First-principles data

Formula & Space group & Theory & Result \\
\hline
Na$_4$CoTeO$_6$ & P2/c & r2SCAN+U & Co-site V$_{zz}$ 10.5 ×10²¹ V/m²; η$_Q$(Co) 0.61; size of the Co NMR quadrupolar coupling C$_Q$ 106 MHz; highest Co NQR frequency 21.9 MHz; Te-site V$_{zz}$ 0.79 ×10²¹ V/m²; η$_Q$(Te) 0.75 \\
Pd$_4$Pt$_7$In & P$\bar{1}$ & r2SCAN & In-site V$_{zz}$ 2.77 ×10²¹ V/m²; η$_Q$(In) 0.45; size of the In NMR quadrupolar coupling C$_Q$ 51.8 MHz; highest In NQR frequency 8.49 MHz \\
Y$_2$Ru$_2$Ge & C2/c & r2SCAN & Ge-site V$_{zz}$ -10.4 ×10²¹ V/m²; η$_Q$(Ge) 0.06; size of the Ge NMR quadrupolar coupling C$_Q$ 49.1 MHz; highest Ge NQR frequency 8.19 MHz \\
Sr$_3$Ag$_4$Ga$_2$ & C2/m & r2SCAN & Ga-site V$_{zz}$ 6.57 ×10²¹ V/m²; η$_Q$(Ga) 0.36; size of the Ga NMR quadrupolar coupling C$_Q$ 27.2 MHz; highest Ga NQR frequency 13.9 MHz \\
Ra3PI2 & C2/m & r2SCAN+rVV10 & P-site V$_{zz}$ 0.31 ×10²¹ V/m²; η$_Q$(P) 0.11 \\
Mn$_3$Fe$_2$Sn(PO$_4$)$_6$ & P1 & r2SCAN+U & Sn-site V$_{zz}$ -4.25 ×10²¹ V/m²; η$_Q$(Sn) 0.71 \\
Ti$_7$Co$_6$ & R$\bar{3}$m & r2SCAN & Co-site V$_{zz}$ -2.88 ×10²¹ V/m²; η$_Q$(Co) 0.57; size of the Co NMR quadrupolar coupling C$_Q$ 29.2 MHz; highest Co NQR frequency 6.04 MHz \\
RbKTe & Pnma & r2SCAN+rVV10 & Rb-site V$_{zz}$ 2.43 ×10²¹ V/m²; η$_Q$(Rb) 0.15; size of the Rb NMR quadrupolar coupling C$_Q$ 7.85 MHz; highest Rb NQR frequency 3.94 MHz; K-site V$_{zz}$ -0.89 ×10²¹ V/m²; η$_Q$(K) 0.63 \\
LiFeP & P4/nmm & r2SCAN & Li-site V$_{zz}$ -0.07 ×10²¹ V/m²; η$_Q$(Li) 0.01; size of the Li NMR quadrupolar coupling C$_Q$ 0.064 MHz; highest Li NQR frequency 0.032 MHz; Fe-site V$_{zz}$ -2.54 ×10²¹ V/m²; η$_Q$(Fe) 0.39 \\
Sc$_3$O$_2$F$_5$ & Pnma & r2SCAN & O-site V$_{zz}$ -0.84 ×10²¹ V/m²; η$_Q$(O) 0.99; size of the O NMR quadrupolar coupling C$_Q$ 0.519 MHz; highest O NQR frequency 0.138 MHz \\
KAgHgCl$_4$ & P2$_1$/m & r2SCAN+rVV10 & K-site V$_{zz}$ -0.55 ×10²¹ V/m²; η$_Q$(K) 0.38; size of the K NMR quadrupolar coupling C$_Q$ 0.795 MHz; highest K NQR frequency 0.407 MHz; Ag-site V$_{zz}$ -5.23 ×10²¹ V/m²; η$_Q$(Ag) 0.46 \\
TlNiPuF6 & P-31c & r2SCAN+U & Tl-site V$_{zz}$ -2.25 ×10²¹ V/m²; η$_Q$(Tl) 0.42; Ni-site V$_{zz}$ 0.31 ×10²¹ V/m²; η$_Q$(Ni) 0.02; size of the Ni NMR quadrupolar coupling C$_Q$ 1.22 MHz; highest Ni NQR frequency 0.610 MHz \\
La$_4$NiIr$_2$ & C2/m & r2SCAN & Ni-site V$_{zz}$ -7.92 ×10²¹ V/m²; η$_Q$(Ni) 0.46; size of the Ni NMR quadrupolar coupling C$_Q$ 31.0 MHz; highest Ni NQR frequency 16.0 MHz \\
SrYCuTe3 & P21/m & r2SCAN+rVV10 & Sr-site V$_{zz}$ -1.66 ×10²¹ V/m²; η$_Q$(Sr) 0.66; size of the Sr NMR quadrupolar coupling C$_Q$ 12.2 MHz; highest Sr NQR frequency 1.96 MHz; Y-site V$_{zz}$ -1.32 ×10²¹ V/m²; η$_Q$(Y) 0.19 \\
Ti$_2$NbGa$_3$ & Cmmm & r2SCAN & Ti-site V$_{zz}$ 3.23 ×10²¹ V/m²; η$_Q$(Ti) 0.00; size of the Ti NMR quadrupolar coupling C$_Q$ 19.3 MHz; highest Ti NQR frequency 4.13 MHz; Nb-site V$_{zz}$ 4.57 ×10²¹ V/m²; η$_Q$(Nb) 0.15 \\
C12H12FeN10O2 & P21/c & r2SCAN+rVV10 & Fe-site V$_{zz}$ 8.16 ×10²¹ V/m²; η$_Q$(Fe) 0.38; O-site V$_{zz}$ -11.9 ×10²¹ V/m²; η$_Q$(O) 0.59; size of the O NMR quadrupolar coupling C$_Q$ 7.38 MHz; highest O NQR frequency 2.09 MHz \\